{"formula": "non-crystalline Ga-Zn oxide of metal composition Ga:Zn = 5:1", "case": "Ga atom (bonded to 5 O at 1.85 to 2.07 Å) (the higher in coupling of 2 such), quenched structure 6, no defects", "xc": "LAK on r²SCAN geometries", "remark": "such values missed their lab check; a learned potential made the glass; the sign means little, as η is near 1", "⁷¹Ga NMR quadrupolar coupling parameter C_Q [MHz]": 7.7}
{"formula": "a-In–Ga–Zn–O with cation ratio In:Ga:Zn = 1:4:1", "case": "Ga atom (bonded to 4 O at 1.82 to 1.88 Å) (the higher in coupling of 2 such), quenched structure 8, no defects", "xc": "r²SCAN with semicore states", "remark": "such values missed their lab check; a learned potential made the glass", "⁷¹Ga NMR quadrupolar coupling parameter C_Q [MHz]": 13.7}
{"formula": "non-crystalline In-Ga oxide of metal composition In:Ga = 1:5", "case": "Ga atom (bonded to 5 O; 3.72 Å from the defect) at interstitial H (charge -1; as a hydroxyl; nearest metals Ga at 2.2 Å, Ga at 2.4 Å, In at 2.7 Å, In at 3.0 Å and Ga at 3.2 Å)", "xc": "r²SCAN", "remark": "such values missed their lab check; a learned potential made the glass; metals trap two of the electrons, and in HSE06 such forms are almost never as stable as charge +1; includes a lasting rearrangement of the glass", "⁷¹Ga NMR quadrupolar coupling parameter C_Q [MHz]": 9.8, "quadrupolar asymmetry parameter ηQ": 0.89}
{"formula": "a-In–Ga–Zn–O with cation ratio In:Ga:Zn = 1:3:2", "case": "Ga atom (bonded to 4 O; 3.80 Å from the defect) at an O vacancy holding one H (charge -1; as H on metal; the missing O was bonded to 2 Ga and 1 Zn; nearest metals Ga at 1.5 Å, Ga at 1.6 Å, Zn at 2.0 Å, Ga at 3.5 Å and Zn at 3.5 Å)", "xc": "r²SCAN", "remark": "such values missed their lab check; a learned potential made the glass; metals trap two of the electrons, and in HSE06 such forms are almost never as stable as charge +1", "⁷¹Ga NMR quadrupolar coupling parameter C_Q [MHz]": -14.6, "quadrupolar asymmetry parameter ηQ": 0.67}
{"formula": "non-crystalline Ga-Zn oxide of metal composition Ga:Zn = 1:2", "case": "Ga atom (bonded to 5 O at 1.85 to 2.06 Å), quenched structure 5, no defects", "xc": "r²SCAN with semicore states", "remark": "such values missed their lab check; a learned potential made the glass", "⁷¹Ga NMR quadrupolar coupling parameter C_Q [MHz]": 13.1}
{"formula": "non-crystalline Ga-Zn oxide of metal composition Ga:Zn = 2:1", "case": "Ga atom (bonded to 4 O at 1.80 to 1.99 Å), quenched structure 4, no defects", "xc": "LAK on r²SCAN geometries", "remark": "such values missed their lab check; a learned potential made the glass", "⁷¹Ga NMR quadrupolar coupling parameter C_Q [MHz]": 28.0}
{"formula": "a-In–Ga–Zn–O with cation ratio In:Ga:Zn = 3:2:1", "case": "Ga atom (neighbours O at 1.87, 1.90, 1.93, 1.97 and 1.98 Å; nearest metal In at 2.98 Å; 2.38 Å from the defect) at interstitial H (charge +1; as a hydroxyl; nearest metals Ga at 2.4 Å, In at 2.6 Å, Ga at 2.7 Å, Ga at 3.1 Å and Ga at 3.2 Å)", "xc": "HSE06 on r²SCAN geometries", "remark": "such values missed their lab check; a learned potential made the glass; includes a lasting rearrangement of the glass; the sign means little, as η is near 1", "⁷¹Ga NMR quadrupolar coupling parameter C_Q [MHz]": 13.9, "quadrupolar asymmetry parameter ηQ": 0.95}
{"formula": "a-In–Ga–Zn–O with cation ratio In:Ga:Zn = 2:3:1", "case": "Ga atom (bonded to 5 O; 4.00 Å from the defect) at an O vacancy (charge 0; the missing O was bonded to 1 In, 1 Ga and 1 Zn; nearest metals In at 1.8 Å, Ga at 2.0 Å, Zn at 2.2 Å, In at 3.3 Å and In at 3.5 Å)", "xc": "HSE06 on r²SCAN geometries", "remark": "such values missed their lab check; a learned potential made the glass; includes a lasting rearrangement of the glass; the sign means little, as η is near 1", "⁷¹Ga NMR quadrupolar coupling parameter C_Q [MHz]": -16.9}
{"formula": "a-In–Ga–Zn–O with cation ratio In:Ga:Zn = 1:1:4", "case": "Ga atom (bonded to 4 O; 2.88 Å from the defect) at interstitial H (charge -1; as a hydroxyl; nearest metals Zn at 2.3 Å, Zn at 2.5 Å, Zn at 2.5 Å, Zn at 2.6 Å and Ga at 2.9 Å)", "xc": "HSE06 on r²SCAN geometries", "remark": "such values missed their lab check; a learned potential made the glass; it may ionize in a larger cell; metals trap two of the electrons, and in HSE06 such forms are almost never as stable as charge +1; includes a lasting rearrangement of the glass", "⁷¹Ga NMR quadrupolar coupling parameter C_Q [MHz]": 27.9}
{"formula": "Ga2O3 in the amorphous phase", "case": "Ga atom (bonded to 6 O at 1.92 to 2.12 Å), quenched structure 7, no defects", "xc": "r²SCAN with semicore states", "remark": "such values missed their lab check; a learned potential made the glass", "⁷¹Ga NMR quadrupolar coupling parameter C_Q [MHz]": -18.6}
{"formula": "non-crystalline In-Ga oxide of metal composition In:Ga = 1:1", "case": "Ga atom (neighbours O at 1.82, 1.83 and 1.84 Å; H at 1.64 Å; nearest metal In at 2.97 Å; 1.64 Å from the defect) at an O vacancy holding one H (charge -1; as H on metal; the missing O was bonded to 1 In and 3 Ga; nearest metals In at 1.5 Å, Ga at 1.7 Å, Ga at 2.1 Å, Ga at 2.7 Å and Ga at 3.0 Å)", "xc": "r²SCAN", "remark": "such values missed their lab check; a learned potential made the glass; metals trap two of the electrons, and in HSE06 such forms are almost never as stable as charge +1; includes a lasting rearrangement of the glass", "⁷¹Ga NMR quadrupolar coupling parameter C_Q [MHz]": 29.9, "quadrupolar asymmetry parameter ηQ": 0.37}
{"formula": "non-crystalline In-Ga oxide of metal composition In:Ga = 1:2", "case": "Ga atom (bonded to 4 O at 1.84 to 1.99 Å), quenched structure 7, no defects", "xc": "LAK on r²SCAN geometries", "remark": "such values missed their lab check; a learned potential made the glass", "⁷¹Ga NMR quadrupolar coupling parameter C_Q [MHz]": 25.8}
{"formula": "non-crystalline In-Ga oxide of metal composition In:Ga = 2:1", "case": "Ga atom (bonded to 5 O at 1.92 to 1.98 Å), quenched structure 8, no defects", "xc": "r²SCAN with semicore states", "remark": "such values missed their lab check; a learned potential made the glass", "⁷¹Ga NMR quadrupolar coupling parameter C_Q [MHz]": 22.3}
{"formula": "a-In–Ga–Zn–O with cation ratio In:Ga:Zn = 1:2:1", "case": "Ga atom (bonded to 4 O at 1.84 to 1.98 Å), quenched structure 5, no defects", "xc": "LAK on r²SCAN geometries", "remark": "such values missed their lab check; a learned potential made the glass", "⁷¹Ga NMR quadrupolar coupling parameter C_Q [MHz]": 24.1}
{"formula": "a-In–Ga–Zn–O with cation ratio In:Ga:Zn = 2:1:3", "case": "Ga atom (bonded to 4 O; 2.90 Å from the defect) at an O vacancy holding two H (charge 0; as two H on metals; the missing O was bonded to 2 In and 2 Zn; nearest metals In at 2.2 Å, In at 2.2 Å, Zn at 2.4 Å, Zn at 3.1 Å and Zn at 3.1 Å)", "xc": "LAK on r²SCAN geometries", "remark": "such values missed their lab check; a learned potential made the glass", "⁷¹Ga NMR quadrupolar coupling parameter C_Q [MHz]": 19.2}
{"formula": "a-In–Ga–Zn–O with cation ratio In:Ga:Zn = 3:1:1", "case": "Ga atom (bonded to 5 O; 3.72 Å from the defect) at interstitial H (charge -1; as a hydroxyl; nearest metals Ga at 2.5 Å, In at 2.6 Å, In at 2.7 Å, Zn at 2.8 Å and In at 2.8 Å)", "xc": "LAK on r²SCAN geometries", "remark": "such values missed their lab check; a learned potential made the glass; it may ionize in a larger cell; metals trap two of the electrons, and in HSE06 such forms are almost never as stable as charge +1", "⁷¹Ga NMR quadrupolar coupling parameter C_Q [MHz]": -22.8}
{"formula": "a-In–Ga–Zn–O with cation ratio In:Ga:Zn = 1:1:2", "case": "Ga atom (bonded to 4 O; to 5 O without the defect; 2.49 Å from the defect) at an O vacancy holding two H (charge 0; as two H on metals; the missing O was bonded to 1 In, 1 Ga and 2 Zn; nearest metals In at 2.1 Å, Zn at 2.1 Å, Zn at 2.1 Å, Ga at 2.5 Å and Zn at 3.4 Å)", "xc": "r²SCAN", "remark": "such values missed their lab check; a learned potential made the glass", "⁷¹Ga NMR quadrupolar coupling parameter C_Q [MHz]": -18.7, "quadrupolar asymmetry parameter ηQ": 0.67}
{"formula": "non-crystalline Ga-Zn oxide of metal composition Ga:Zn = 1:1", "case": "Ga atom (bonded to 4 O; 3.60 Å from the defect) at interstitial H (charge +1; as a hydroxyl; nearest metals Ga at 2.4 Å, Zn at 2.4 Å, Ga at 3.0 Å, Zn at 3.1 Å and Zn at 3.5 Å)", "xc": "LAK on r²SCAN geometries", "remark": "such values missed their lab check; a learned potential made the glass", "⁷¹Ga NMR quadrupolar coupling parameter C_Q [MHz]": -13.1}
{"formula": "a-In–Ga–Zn–O with cation ratio In:Ga:Zn = 2:1:1", "case": "Ga atom (bonded to 4 O; 3.12 Å from the defect) at interstitial H (charge -1; as H on metal; nearest metals In at 1.8 Å, In at 2.1 Å, In at 2.8 Å, Ga at 3.1 Å and In at 3.2 Å)", "xc": "LAK on r²SCAN geometries", "remark": "such values missed their lab check; a learned potential made the glass; usually not the lowest form at this charge", "⁷¹Ga NMR quadrupolar coupling parameter C_Q [MHz]": 15.8}
{"formula": "amorphous In-Ga-Zn oxide (In:Ga:Zn = 5:1:6)", "case": "Ga atom (bonded to 5 O; 2.82 Å from the defect) at an O vacancy with one H 2.7 Å away (charge -1; as H on metal; the missing O was bonded to 2 In and 2 Zn; the metals nearest to the vacant site are In at 1.7 Å, Zn at 1.9 Å, In at 2.0 Å, Zn at 2.7 Å and Ga at 3.6 Å)", "xc": "HSE06 on r²SCAN geometries", "remark": "such values missed their lab check; a learned potential made the glass; it may ionize in a larger cell; metals trap two of the electrons, and in HSE06 such forms are almost never as stable as charge +1", "⁷¹Ga NMR quadrupolar coupling parameter C_Q [MHz]": 11.1}
{"formula": "low-density a-InGaZnO4 model with ρ = 5.24 g·cm⁻³", "case": "Ga atom (bonded to 4 O; 3.10 Å from the defect) at an O vacancy with one H 2.5 Å away (charge -1; as H on metal; the missing O was bonded to 1 In and 2 Zn; the metals nearest to the vacant site are Zn at 1.2 Å, In at 1.9 Å, Zn at 2.8 Å, Ga at 3.1 Å and Ga at 3.4 Å)", "xc": "LAK on r²SCAN geometries", "remark": "such values missed their lab check; a learned potential made the glass; metals trap two of the electrons, and in HSE06 such forms are almost never as stable as charge +1; the sign means little, as η is near 1", "⁷¹Ga NMR quadrupolar coupling parameter C_Q [MHz]": 13.9}